When the Zr-Rh-Au compound ZrRhAu (space group I4mm) is calculated with N12, the formation energy per atom is -0.64 eV atom⁻¹.